First-principles data

perovskite-phase SrTiO3 with Ba occupying 3 of the Sr sites in 4 formula units, lowest arrangement found, (111) film clamped to the lattice of SrRuO3, space group Pm by PBEsol (remark: not checked against measurements; for one orientation of the dopants) → strain energy relative to the unstrained cell 33.3 meV per formula unit, mean of the two in-plane principal stresses (tension taken as positive) -5.7 GPa, in-plane biaxial strain (tensile positive) -1.65 %
perovskite-phase SrTiO3 with Ba occupying 4 of the Sr sites in 8 formula units, one quasi-random cell, (001) film at -2% biaxial strain, space group P42mc by PBEsol (remark: not checked against measurements; for one orientation of the dopants) → strain energy relative to the unstrained cell 28.8 meV per formula unit, mean of the two in-plane principal stresses (tension taken as positive) -4.7 GPa